According to HSE06, Cd$_2$SiS$_4$ (I-4) has a calculated E$_g$ of 3.10 eV.
At the DD-r²SCANH level, Li2Be(CN2)2 (I-42d) shows a calculated E$_g$ of 7.23 eV.
According to DD-r²SCANH, LiClF2 (C2/c) has a calculated E$_g$ of 7.35 eV.
According to HSE06, WB$_2$Se$_3$S (Cm) has a calculated E$_g$ of 1.98 eV.
At the HSE06 level, PdMo$_2$O$_7$ (C2) shows a calculated E$_g$ of 3.20 eV.
According to GW (G₀W₀@r²SCAN), KH$_2$Cl$_3$ (Imm2) (start: r²SCAN) has a calculated E$_g$ of 8.91 eV.
At the optB86b-vdW level, CdSnI4 (Pmma) shows a calculated E$_g$ of 1.09 eV.
At the HSE06 level, BiAlTeO6 (P-31c) shows a calculated E$_g$ of 3.89 eV.